Formula, System, Functional, Remark, Activation barrier from the separately adsorbed reactants [eV]
reaction Ru(MeCp)* + H* → Ru* + MeCpH* on Ru(0001), MeCpH: 1-methylcyclopentadiene, optB88-vdW//rev-vdW-DF2, "the same calculation in rev-vdW-DF2 missed its lab check; the path may rise further; only an estimate, as no saddle converged", 1.43